LiGeF3 in R3m, rhombohedral by LDA -> energy of formation -2.60 eV per atom
Ga3Al2AsP4 in Imm2 by PET-OMat-S (machine-learned potential) -> energy of formation -0.47 eV per atom